{"formula": "HfMoN2F2", "sg": "P-4m2", "case": "on the lattice of HfZrN2F2", "xc": "HSE06", "net magnetization [μB/atom]": 0.3}
{"formula": "ordered Ge₀.₇₅Si₀.₂₅O₂", "sg": "P2/m", "case": "+2.4% biaxial strain in the (010) plane, other dimensions held", "xc": "PW91", "orientationally averaged effective hole mass (harmonic average) [m0]": 1.375}